Computed values

According to GGA-PBEsol, tetragonal Ga2NbPO8 [P-4, No. 81] (remark: doubtful) has a directionally averaged hole effective mass (harmonic mean) of 5.674 m₀.
According to rVV10, a two-dimensional structure of monoclinic InGa2Te3 [Cm, No. 8] (1L) has a directionally averaged hole effective mass (harmonic mean) of 0.328 m₀.